Calculations on Ag3CuAl2 in P4mm with GGA-PBEsol yield a near-Fermi-level density of states (DOS, window half-width ≈ 0.2 eV) of 0.243 states/eV per atom. With GGA-PBEsol, we obtain for the (010) surface of Ba3Zn4Ge2 in C2/m (6.6 Å film) a near-Fermi-level density of states (DOS, window half-width ≈ 0.2 eV) of 0.715 states/eV per atom. Calculations on a Ru2CoAl3(101) slab in P4/mmm (8.4 Å film) with GGA-PBEsol (remark: doubtful) yield a near-Fermi-level density of states (DOS, window half-width ≈ 0.2 eV) of 0.802 states/eV per atom. With HSE, we obtain for a Sc3SiN(100) slab in P4/mbm (12.1 Å film) a near-Fermi-level density of states (DOS, window half-width ≈ 0.2 eV) of 0.610 states/eV per atom. With GGA-PBEsol, we obtain for a (11-20)-oriented slab of TiMoC (about 8 Å thick, with Hf for the outermost Ti) a near-Fermi-level density of states (DOS, window half-width ≈ 0.2 eV) of 0.786 states/eV per atom. With r2SCAN+D3(BJ)-ATM, we obtain for a CaNbBi2O8(010) slab in Cmmm (10.7 Å film) a near-Fermi-level density of states (DOS, window half-width ≈ 0.2 eV) of 0.154 states/eV per atom. Calculations on Ni4AgAl5 in P4/mmm with HSE yield a near-Fermi-level density of states (DOS, window half-width ≈ 0.2 eV) of 0.277 states/eV per atom. With rev-vdW-DF2, we obtain for the (110) surface of MgPd5Al4 in P4/mmm (8.6 Å film) a near-Fermi-level density of states (DOS, window half-width ≈ 0.2 eV) of 0.402 states/eV per atom. Calculations on the (001) surface of Y2Ge3 in Immm (12.5 Å film) with r²SCAN yield a near-Fermi-level density of states (DOS, window half-width ≈ 0.2 eV) of 0.593 states/eV per atom. Calculations on Y3Sc2 in C2/c with HISS yield a near-Fermi-level density of states (DOS, window half-width ≈ 0.2 eV) of 1.413 states/eV per atom. With HSE, we obtain for Zr2TaSiC4 in P3m1 a near-Fermi-level density of states (DOS, window half-width ≈ 0.2 eV) of 0.365 states/eV per atom. With HISS, we obtain for a ThCd2(11-20) slab in P6/mmm (12.5 Å film) (remark: doubtful) a near-Fermi-level density of states (DOS, window half-width ≈ 0.2 eV) of 0.708 states/eV per atom. With HSE, we obtain for a (111) slab of TaH2 (tantalum dihydride) in Fm-3m (15.6 Å film) a near-Fermi-level density of states (DOS, window half-width ≈ 0.2 eV) of 0.311 states/eV per atom. Calculations on the (100) surface of BaRhIrSn2 in P4/nmm (9.2 Å film) with GGA-PBEsol yield a near-Fermi-level density of states (DOS, window half-width ≈ 0.2 eV) of 0.629 states/eV per atom. With GGA-PBEsol, we obtain for a BaMn2C2(101) slab in I4/mmm (10.2 Å film) a near-Fermi-level density of states (DOS, window half-width ≈ 0.2 eV) of 0.710 states/eV per atom, a spin polarization near E_F of -19.55 % and a highest spin moment of any atom of 1.347 μB. Calculations on a L21 MgNi2Sb(110) slab (6.5 Å film) with r2SCAN+rVV10 yield a near-Fermi-level density of states (DOS, window half-width ≈ 0.2 eV) of 0.701 states/eV per atom. Calculations on a MoCo2(001) slab in Cmcm (4.1 Å film) with r²SCAN yield a near-Fermi-level density of states (DOS, window half-width ≈ 0.2 eV) of 1.323 states/eV per atom, a spin polarization near E_F of -11.94 % and a highest spin moment of any atom of 1.615 μB. With r²SCAN, we obtain for an YCoAl2(001) slab in Cmcm (3.5 Å film) (remark: doubtful) a near-Fermi-level density of states (DOS, window half-width ≈ 0.2 eV) of 0.906 states/eV per atom. With MS0, we obtain for a SrHfPt(100) slab in P4/nmm (9.3 Å film) a near-Fermi-level density of states (DOS, window half-width ≈ 0.2 eV) of 1.248 states/eV per atom. Calculations on a Ta5Nb2Ni6(10-11) slab in R-3m (12.5 Å film) with HISS yield a near-Fermi-level density of states (DOS, window half-width ≈ 0.2 eV) of 0.655 states/eV per atom. Calculations on the (010) surface of Sc5As4Se in Immm (5.4 Å film) with r2SCAN+SOC yield a near-Fermi-level density of states (DOS, window half-width ≈ 0.2 eV) of 0.367 states/eV per atom. Calculations on a (110)-oriented slab of Ir5CoAl4 (about 8 Å thick, with Ni for the outermost Co) with HISS yield a near-Fermi-level density of states (DOS, window half-width ≈ 0.2 eV) of 0.242 states/eV per atom. With LDA+U, we obtain for DyTlSe2 in R-3m a near-Fermi-level density of states (DOS, window half-width ≈ 0.2 eV) of 1.342 states/eV per atom, a Fermi velocity averaged over the Fermi surface of 1.146 10⁵ m/s, a spin polarization near E_F of -84.48 % and a highest spin moment of any atom of 4.647 μB. With DFT-LDA, we obtain for a (11-20) film of ZrAuGa (about 9 Å thick, with Zn for the outermost Au) a near-Fermi-level density of states (DOS, window half-width ≈ 0.2 eV) of 0.821 states/eV per atom.